Simulation summary

vacuum-separated ZrO2 (011) slab containing 8 cation planes and constructed from the non-centrosymmetric orthorhombic structure (space group Pca2_1), polar c axis, 1 O replaced by N on the positive surface and as many H⁺ adsorbed on the negative surface per 38 Å² cell
functional: r2SCAN on r2SCAN+rVV10 geometries
remark: not checked against measurements; rough, as the bare film leaves this phase
reaction energy per pair of surface charges added to the bare film, consuming NH3 and releasing H2O (negative = favorable): 2.377 eV

vacuum-separated Hf0.5Zr0.5O2 (011) slab containing 8 cation planes and constructed from the non-centrosymmetric orthorhombic structure (space group Pca2_1), polarization along c, alternating Hf and Zr planes, 2 O per 37 Å² cell on each surface replaced by 2 F each
functional: r2SCAN on r2SCAN+rVV10 geometries
remark: not checked against measurements; includes the effect of the field from its faces' net charge; rough, as the bare film leaves this phase
oxygen-to-fluorine substitution energy of the bare film per O replaced by 2 F (reactant HF, byproduct H2O, negative if favorable): -2.015 eV

vacuum-separated HfO2 (001) slab containing 6 cation planes and constructed from the non-centrosymmetric orthorhombic structure (space group Pca2_1), polar c axis, 1×2 supercell, 1 F⁻ adsorbed on the positive surface and as many O replaced by F on the negative surface per 52 Å² cell
functional: r2SCAN+rVV10
remark: not checked against measurements; includes the effect of the field from its faces' net charge; rough, as the bare film leaves this phase
reaction energy per pair of surface charges added to the bare film, consuming HF and releasing H2O (negative = favorable): -0.292 eV

freestanding AlN thin film with (0001) orientation and 2 cation layers derived from the wurtzite structure (P63mc), 2×2 surface unit cell, area 33 Å², 3 F⁻ added to the positively charged face and an equal number of H⁺ to the negatively charged face
functional: r2SCAN on r2SCAN+rVV10 geometries
remark: not checked against measurements; rough, as the bare film leaves this phase
ΔE_rxn per pair of charges added to the faces (clean-slab reference, HF consumed, exothermic if negative): -2.185 eV